Computed values

1. CaMgAgGe2 (I-4m2, tetragonal): DFT-r2SCAN (remark: metallic, and in good metals electrons carry most of the heat) Pugh's ratio B/G 1.66, longitudinal elastic wave velocity (vl) 4.75 km s⁻¹, transverse sound velocity 2.74 km s⁻¹, mean sound velocity vm 3.05 km s⁻¹, ΘD 329 K, κL,min 0.75 W/m-K
2. ordered Hf0.5Ti1.5CS (P3m1, trigonal): DFT-r2SCAN (remark: metallic, and in good metals electrons carry most of the heat) Pugh's ratio B/G 1.31, longitudinal elastic wave velocity (vl) 7.54 km s⁻¹, transverse sound velocity 4.64 km s⁻¹, mean sound velocity vm 5.12 km s⁻¹, ΘD 646 K, κL,min 1.7 W/m-K
3. TiPo (P63/mmc, hexagonal): DFT-r2SCAN (remark: metallic, and in good metals electrons carry most of the heat) Pugh's ratio B/G 1.82, longitudinal elastic wave velocity (vl) 3.31 km s⁻¹, transverse sound velocity 1.86 km s⁻¹, mean sound velocity vm 2.07 km s⁻¹, ΘD 208 K, κL,min 0.44 W/m-K
4. ordered ScGa0.5Al0.5 (P4/mmm, tetragonal): DFT-r2SCAN (remark: metallic, and in good metals electrons carry most of the heat) Pugh's ratio B/G 1.97, longitudinal elastic wave velocity (vl) 5.79 km s⁻¹, transverse sound velocity 3.19 km s⁻¹, mean sound velocity vm 3.55 km s⁻¹, ΘD 397 K, κL,min 0.95 W/m-K
5. V8Ni (I4/mmm, tetragonal): DFT-r2SCAN (remark: metallic, and in good metals electrons carry most of the heat) Pugh's ratio B/G 3.44, longitudinal elastic wave velocity (vl) 6.45 km s⁻¹, transverse sound velocity 2.95 km s⁻¹, mean sound velocity vm 3.33 km s⁻¹, ΘD 423 K, κL,min 1.3 W/m-K
6. CaLa2Co2 (Cmmm, orthorhombic): DFT-r2SCAN (remark: metallic, and in good metals electrons carry most of the heat) Pugh's ratio B/G 1.81, longitudinal elastic wave velocity (vl) 2.93 km s⁻¹, transverse sound velocity 1.65 km s⁻¹, mean sound velocity vm 1.84 km s⁻¹, ΘD 178 K, κL,min 0.37 W/m-K
7. Sr4PdO6 (R-3c): DFT-r2SCAN Pugh's ratio B/G 1.85, longitudinal elastic wave velocity (vl) 5.61 km s⁻¹, transverse sound velocity 3.15 km s⁻¹, mean sound velocity vm 3.50 km s⁻¹, ΘD 425 K, κL,min 1.1 W/m-K
8. CaCrTeO6 (P-31c, trigonal): DFT-r2SCAN Pugh's ratio B/G 2.05, longitudinal elastic wave velocity (vl) 6.34 km s⁻¹, transverse sound velocity 3.44 km s⁻¹, mean sound velocity vm 3.84 km s⁻¹, ΘD 492 K, κL,min 1.4 W/m-K
9. Nd4Mg7Ge6 (C2/m): DFT-r2SCAN (remark: metallic, and in good metals electrons carry most of the heat) Pugh's ratio B/G 1.37, longitudinal elastic wave velocity (vl) 5.01 km s⁻¹, transverse sound velocity 3.05 km s⁻¹, mean sound velocity vm 3.37 km s⁻¹, ΘD 353 K, κL,min 0.77 W/m-K
10. La3ScMg4 (P4/mmm): DFT-r2SCAN (remark: metallic, and in good metals electrons carry most of the heat) Pugh's ratio B/G 1.86, longitudinal elastic wave velocity (vl) 3.91 km s⁻¹, transverse sound velocity 2.19 km s⁻¹, mean sound velocity vm 2.43 km s⁻¹, ΘD 235 K, κL,min 0.48 W/m-K
11. C14H32I4P2Se2 (P-1, triclinic): r²SCAN+rVV10 Pugh's ratio B/G 1.96, longitudinal elastic wave velocity (vl) 2.71 km s⁻¹, transverse sound velocity 1.50 km s⁻¹, mean sound velocity vm 1.67 km s⁻¹, ΘD 219 K, κL,min 0.62 W/m-K
12. CoNiZn2 (I4/mmm): DFT-r2SCAN (remark: metallic, and in good metals electrons carry most of the heat) Pugh's ratio B/G 2.58, longitudinal elastic wave velocity (vl) 5.18 km s⁻¹, transverse sound velocity 2.62 km s⁻¹, mean sound velocity vm 2.94 km s⁻¹, ΘD 383 K, κL,min 1.1 W/m-K
13. BiMg2FeO6 (R3, rhombohedral): r²SCAN+U Pugh's ratio B/G 1.88, longitudinal elastic wave velocity (vl) 6.69 km s⁻¹, transverse sound velocity 3.73 km s⁻¹, mean sound velocity vm 4.15 km s⁻¹, ΘD 554 K, κL,min 1.6 W/m-K
14. Heusler ScPt2Al: DFT-r2SCAN (remark: metallic, and in good metals electrons carry most of the heat) Pugh's ratio B/G 12.0, longitudinal elastic wave velocity (vl) 3.96 km s⁻¹, transverse sound velocity 1.09 km s⁻¹, mean sound velocity vm 1.24 km s⁻¹, ΘD 146 K, κL,min 0.54 W/m-K
15. Ba3Ni2Zn4 (C2/m): DFT-r2SCAN (remark: metallic, and in good metals electrons carry most of the heat) Pugh's ratio B/G 3.24, longitudinal elastic wave velocity (vl) 2.98 km s⁻¹, transverse sound velocity 1.39 km s⁻¹, mean sound velocity vm 1.57 km s⁻¹, ΘD 159 K, κL,min 0.37 W/m-K
16. Al4SnTe7 (Pmn21, orthorhombic): r²SCAN+rVV10 Pugh's ratio B/G 1.62, longitudinal elastic wave velocity (vl) 2.93 km s⁻¹, transverse sound velocity 1.70 km s⁻¹, mean sound velocity vm 1.89 km s⁻¹, ΘD 174 K, κL,min 0.34 W/m-K
17. CrNi3Pt4 (I4/mmm, tetragonal): DFT-r2SCAN (remark: metallic, and in good metals electrons carry most of the heat) Pugh's ratio B/G 2.16, longitudinal elastic wave velocity (vl) 4.71 km s⁻¹, transverse sound velocity 2.52 km s⁻¹, mean sound velocity vm 2.82 km s⁻¹, ΘD 353 K, κL,min 0.96 W/m-K
18. Ca2SnS4 (Pnma): r²SCAN+rVV10 Pugh's ratio B/G 2.39, longitudinal elastic wave velocity (vl) 4.85 km s⁻¹, transverse sound velocity 2.51 km s⁻¹, mean sound velocity vm 2.81 km s⁻¹, ΘD 281 K, κL,min 0.62 W/m-K
19. K3Nb(O2)4 (I-42m, tetragonal): DFT-r2SCAN Pugh's ratio B/G 2.06, longitudinal elastic wave velocity (vl) 4.49 km s⁻¹, transverse sound velocity 2.44 km s⁻¹, mean sound velocity vm 2.72 km s⁻¹, ΘD 328 K, κL,min 0.86 W/m-K
20. pyrochlore Bi2Ru2O7: DFT-r2SCAN Pugh's ratio B/G 2.18, longitudinal elastic wave velocity (vl) 5.87 km s⁻¹, transverse sound velocity 3.13 km s⁻¹, mean sound velocity vm 3.50 km s⁻¹, ΘD 449 K, κL,min 1.3 W/m-K
21. ScTiC2 (P63/mmc, hexagonal): DFT-r2SCAN (remark: metallic, and in good metals electrons carry most of the heat) Pugh's ratio B/G 1.38, longitudinal elastic wave velocity (vl) 9.50 km s⁻¹, transverse sound velocity 5.77 km s⁻¹, mean sound velocity vm 6.37 km s⁻¹, ΘD 844 K, κL,min 2.3 W/m-K
22. K3AuGe4 (Pmmn, orthorhombic): DFT-r2SCAN Pugh's ratio B/G 2.12, longitudinal elastic wave velocity (vl) 2.94 km s⁻¹, transverse sound velocity 1.58 km s⁻¹, mean sound velocity vm 1.76 km s⁻¹, ΘD 168 K, κL,min 0.35 W/m-K
23. Dion–Jacobson CsBa2Nb3O10: DFT-r2SCAN Pugh's ratio B/G 1.87, longitudinal elastic wave velocity (vl) 5.37 km s⁻¹, transverse sound velocity 3.00 km s⁻¹, mean sound velocity vm 3.34 km s⁻¹, ΘD 398 K, κL,min 1.0 W/m-K
24. Ba4SrAu4 (C2/m, monoclinic): DFT-r2SCAN (remark: metallic, and in good metals electrons carry most of the heat) Pugh's ratio B/G 2.26, longitudinal elastic wave velocity (vl) 2.37 km s⁻¹, transverse sound velocity 1.25 km s⁻¹, mean sound velocity vm 1.40 km s⁻¹, ΘD 122 K, κL,min 0.23 W/m-K
25. La2ScAu2 (P4/mbm, tetragonal): DFT-r2SCAN (remark: metallic, and in good metals electrons carry most of the heat) Pugh's ratio B/G 4.49, longitudinal elastic wave velocity (vl) 3.17 km s⁻¹, transverse sound velocity 1.31 km s⁻¹, mean sound velocity vm 1.49 km s⁻¹, ΘD 148 K, κL,min 0.36 W/m-K
26. C10H20Br2GeS4 (P2/c): r²SCAN+rVV10 Pugh's ratio B/G 3.08, longitudinal elastic wave velocity (vl) 2.88 km s⁻¹, transverse sound velocity 1.37 km s⁻¹, mean sound velocity vm 1.54 km s⁻¹, ΘD 205 K, κL,min 0.62 W/m-K
27. WMo3Se2S6 (P-6m2): r²SCAN+rVV10 Pugh's ratio B/G 1.44, longitudinal elastic wave velocity (vl) 4.23 km s⁻¹, transverse sound velocity 2.54 km s⁻¹, mean sound velocity vm 2.81 km s⁻¹, ΘD 315 K, κL,min 0.74 W/m-K
28. LaNbGe (P4/nmm, tetragonal): DFT-r2SCAN (remark: metallic, and in good metals electrons carry most of the heat) Pugh's ratio B/G 1.86, longitudinal elastic wave velocity (vl) 4.22 km s⁻¹, transverse sound velocity 2.36 km s⁻¹, mean sound velocity vm 2.63 km s⁻¹, ΘD 272 K, κL,min 0.60 W/m-K
29. Ti2IrAl3 (P63/mmc): DFT-r2SCAN (remark: metallic, and in good metals electrons carry most of the heat) Pugh's ratio B/G 1.63, longitudinal elastic wave velocity (vl) 6.47 km s⁻¹, transverse sound velocity 3.76 km s⁻¹, mean sound velocity vm 4.17 km s⁻¹, ΘD 498 K, κL,min 1.3 W/m-K
30. Pd4Ag5 (I4/mmm): DFT-r2SCAN (remark: metallic, and in good metals electrons carry most of the heat) Pugh's ratio B/G 3.10, longitudinal elastic wave velocity (vl) 4.19 km s⁻¹, transverse sound velocity 1.99 km s⁻¹, mean sound velocity vm 2.24 km s⁻¹, ΘD 264 K, κL,min 0.71 W/m-K
31. In2Se (Cmcm, orthorhombic): r²SCAN+rVV10 (remark: metallic, and in good metals electrons carry most of the heat) Pugh's ratio B/G 1.88, longitudinal elastic wave velocity (vl) 3.32 km s⁻¹, transverse sound velocity 1.85 km s⁻¹, mean sound velocity vm 2.06 km s⁻¹, ΘD 206 K, κL,min 0.44 W/m-K
32. V5W7 (C2/m, monoclinic): DFT-r2SCAN (remark: metallic, and in good metals electrons carry most of the heat) Pugh's ratio B/G 2.88, longitudinal elastic wave velocity (vl) 5.17 km s⁻¹, transverse sound velocity 2.52 km s⁻¹, mean sound velocity vm 2.83 km s⁻¹, ΘD 344 K, κL,min 0.94 W/m-K